Calculated properties

Calculations on the reaction of [Rh(H₂O)₆]³⁺ with C₆H₅N₃ in water to yield [Rh(C₆H₅N₃)(H₂O)₅]³⁺ and H₂O (ligand, in any protonation state: benzotriazole) with PBE0-D3(BJ)/SMD//B3LYP-D4 with no outer waters (remark: the same calculation in ωB97M-V/SMD missed its lab check; the method's mean absolute error on like measurements is 10.0 log units) yield a binding constant expressed as log10 K at 25 °C of 8.6.

Calculations on the aqueous equilibrium [Ba(H₂O)₉]²⁺ + C₂H₄O₇P₂⁴⁻ ⇌ [Ba(C₂H₄O₇P₂)(H₂O)₄]²⁻ + 5 H₂O (ligand, in any protonation state: 1-hydroxyethane-1,1-diphosphonate) with PBE0-D3(BJ)/SMD//B3LYP-D4 with no outer waters (remark: the same calculation in ωB97M-V/SMD missed its lab check; the method's mean absolute error on like measurements is 10.0 log units) yield a binding constant expressed as log10 K at 25 °C of 19.7.

With r2SCAN-D4/SMD//B3LYP-D4 with 12 explicit outer waters, we obtain for the formation of [YBr(H₂O)₇]²⁺ from [Y(H₂O)₈]³⁺ and Br⁻ in aqueous solution with release of H₂O (remark: the same calculation in ωB97M-V/SMD missed its lab check; the method's mean absolute error on like measurements is 2.9 log units; a species may have a lower form) a binding constant expressed as log10 K at 25 °C of -2.8.

With ωB97M-V/SMD//B3LYP-D4 with no outer waters, we obtain for the reaction [Co(H₂O)₆]²⁺ + C₇H₃NO₄²⁻ ⇌ [Co(C₇H₃NO₄)(H₂O)₃] + 3 H₂O in aqueous solution (ligand, in any protonation state: dipicolinate) (remark: this method missed its lab check; the method's mean absolute error on like measurements is 9.3 log units) a binding constant expressed as log10 K at 25 °C of 18.6 and a standard Gibbs energy of reaction (Δ_rG°) at 25 °C of -105.9 kJ mol⁻¹.

With LC-ωPBE-D3(BJ)/SMD//B3LYP-D4 with no outer waters, we obtain for the reaction [Ce(H₂PO₄)(H₂O)₈]³⁺ + H₂PO₄⁻ ⇌ [Ce(H₂PO₄)₂(H₂O)₇]²⁺ + H₂O in aqueous solution (ligand, in any protonation state: phosphate) (remark: the same calculation in ωB97M-V/SMD missed its lab check; the method's mean absolute error on like measurements is 10.4 log units) a binding constant expressed as log10 K at 25 °C of 13.7.

With ωB97M-V/SMD//B3LYP-D4 with no outer waters, we obtain for the aqueous equilibrium [Mn(H2O)6]³⁺ + C2H3O2⁻ ⇌ [Mn(C2H3O2)(H2O)5]²⁺ + H2O (ligand, in any protonation state: acetate) (remark: this method missed its lab check; the method's mean absolute error on like measurements is 9.3 log units) a binding constant expressed as log10 K at 25 °C of 18.9 and a standard Gibbs energy of reaction (Δ_rG°) at 25 °C of -108.1 kJ mol⁻¹.

Calculations on the aqueous equilibrium [Pd(SO4)(H2O)3] + SO4²⁻ ⇌ [Pd(SO4)2(H2O)2]²⁻ + H2O (ligand, in any protonation state: sulfate) with ωB97M-V/SMD//B3LYP-D4 with 12 explicit outer waters (remark: this method missed its lab check; the method's mean absolute error on like measurements is 2.5 log units) yield a binding constant expressed as log10 K at 25 °C of -2.8 and a standard Gibbs energy of reaction (Δ_rG°) at 25 °C of 16.2 kJ mol⁻¹.

Calculations on the reaction [Ba(H₂O)₉]²⁺ + C₃H₂O₄²⁻ ⇌ [Ba(C₃H₂O₄)(H₂O)₆] + 3 H₂O in aqueous solution (ligand, in any protonation state: malonate) with r2SCAN-D4/SMD//B3LYP-D4 with 12 explicit outer waters (remark: the same calculation in ωB97M-V/SMD missed its lab check; the method's mean absolute error on like measurements is 2.9 log units) yield a binding constant expressed as log10 K at 25 °C of 1.2.

With ωB97M-V/SMD//B3LYP-D4 with 12 explicit outer waters, we obtain for the reaction [Cr(C₃H₂O₄)(H₂O)₄]⁺ + C₃H₂O₄²⁻ ⇌ [Cr(C₃H₂O₄)₂(H₂O)₂]⁻ + 2 H₂O in aqueous solution (ligand, in any protonation state: malonate) (remark: this method missed its lab check; the method's mean absolute error on like measurements is 2.5 log units) a binding constant expressed as log10 K at 25 °C of 6.2 and a standard Gibbs energy of reaction (Δ_rG°) at 25 °C of -35.2 kJ mol⁻¹.

Calculations on [Ag(C₃H₄N₂)(H₂O)₃]⁺(aq) + C₃H₄N₂(aq) ⇌ [Ag(C₃H₄N₂)₂]⁺(aq) + 3 H₂O (ligand, in any protonation state: pyrazole) with ωB97M-V/C-PCM//B3LYP-D4 with no outer waters (remark: the same calculation in ωB97M-V/SMD missed its lab check) yield a binding constant expressed as log10 K at 25 °C of 4.2.

Calculations on [Zn(NH₂OH)₂(H₂O)₄]^2+ + NH₂OH <=> [Zn(NH₂OH)₃(H₂O)₃]^2+ + H₂O (aqueous) (ligand, in any protonation state: hydroxylamine) with PBE0-D3(BJ)/SMD//B3LYP-D4 with 12 explicit outer waters (remark: the same calculation in ωB97M-V/SMD missed its lab check; the method's mean absolute error on like measurements is 3.3 log units; a structure keeps a stray imaginary mode) yield a binding constant expressed as log10 K at 25 °C of 1.9.

Calculations on the aqueous equilibrium [Mo(H2O)6]³⁺ + SO4²⁻ ⇌ [Mo(SO4)(H2O)5]⁺ + H2O (ligand, in any protonation state: sulfate) with PBE0-D3(BJ)/SMD//B3LYP-D4 with 12 explicit outer waters (remark: the same calculation in ωB97M-V/SMD missed its lab check; the method's mean absolute error on like measurements is 3.3 log units) yield a binding constant expressed as log10 K at 25 °C of 11.8.

With ωB97M-V/SMD//B3LYP-D4 with 12 explicit outer waters, we obtain for the reaction [Ti(H₂O)₆]³⁺ + C₂H₃O₂⁻ ⇌ [Ti(C₂H₃O₂)(H₂O)₅]²⁺ + H₂O in aqueous solution (ligand, in any protonation state: acetate) (remark: this method missed its lab check; the method's mean absolute error on like measurements is 2.5 log units) a binding constant expressed as log10 K at 25 °C of 4.3 and a standard Gibbs energy of reaction (Δ_rG°) at 25 °C of -24.7 kJ mol⁻¹.

Calculations on the aqueous equilibrium [Ba(H2O)9]²⁺ + C6H5O7³⁻ ⇌ [Ba(C6H5O7)(H2O)5]⁻ + 4 H2O (ligand, in any protonation state: citrate) with r2SCAN-D4/SMD//B3LYP-D4 with no outer waters (remark: the same calculation in ωB97M-V/SMD missed its lab check; the method's mean absolute error on like measurements is 10.1 log units) yield a binding constant expressed as log10 K at 25 °C of 12.1.

Calculations on the reaction of [Cr(H₂O)₆]³⁺ with C₂H₇NO in water to yield [Cr(C₂H₈NO)(OH)(H₂O)₄]³⁺ and H₂O (ligand, in any protonation state: ethanolamine) with ωB97M-V/C-PCM//B3LYP-D4 with no outer waters (remark: the same calculation in ωB97M-V/SMD missed its lab check) yield a binding constant expressed as log10 K at 25 °C of 15.6.

Calculations on the aqueous equilibrium [Bi(NH3)3(H2O)5]³⁺ + NH3 ⇌ [Bi(NH3)4(H2O)4]³⁺ + H2O with DLPNO-CCSD(T)/CBS//B3LYP-D4 plus ωB97M-V/SMD solvation with no outer waters (remark: the same calculation in ωB97M-V/SMD missed its lab check; the method's mean absolute error on like measurements is 9.5 log units) yield a binding constant expressed as log10 K at 25 °C of 3.6.

Calculations on the ligand-exchange equilibrium [Ni(C₂H₈N₂)₂(H₂O)₂]²⁺ + C₂H₈N₂ ⇌ [Ni(C₂H₈N₂)₃]²⁺ + 2 H₂O in water (ligand, in any protonation state: ethylenediamine) with ωB97M-V/C-PCM//B3LYP-D4 with no outer waters (remark: the same calculation in ωB97M-V/SMD missed its lab check) yield a binding constant expressed as log10 K at 25 °C of 11.0.

Calculations on the reaction [In(H₂O)₆]³⁺ + C₆H₁₈N₄ ⇌ [In(C₆H₁₈N₄)(H₂O)₂]³⁺ + 4 H₂O in aqueous solution (ligand, in any protonation state: triethylenetetramine) with PBE0-D3(BJ)/SMD//B3LYP-D4 with no outer waters (remark: the same calculation in ωB97M-V/SMD missed its lab check; the method's mean absolute error on like measurements is 10.0 log units) yield a binding constant expressed as log10 K at 25 °C of 36.5.

Calculations on the reaction of [Bi(C₂H₈N₂)(H₂O)₅]³⁺ with C₂H₈N₂ in water to yield [Bi(C₂H₈N₂)₂(H₂O)₄]³⁺ and H₂O (ligand, in any protonation state: ethylenediamine) with ωB97M-V/SMD//B3LYP-D4 with 12 explicit outer waters (remark: this method missed its lab check; the method's mean absolute error on like measurements is 2.5 log units; a structure keeps a stray imaginary mode) yield a binding constant expressed as log10 K at 25 °C of 7.9 and a standard Gibbs energy of reaction (Δ_rG°) at 25 °C of -45.1 kJ mol⁻¹.

With ωB97M-V/C-PCM//B3LYP-D4 with no outer waters, we obtain for the conversion of aqueous [Mn(H₂PO₄)(H₂O)₅]⁺ and H₂PO₄⁻ into dissolved [Mn(H₂PO₄)₂(H₂O)₄] plus H₂O (ligand, in any protonation state: phosphate) (remark: the same calculation in ωB97M-V/SMD missed its lab check) a binding constant expressed as log10 K at 25 °C of 9.2.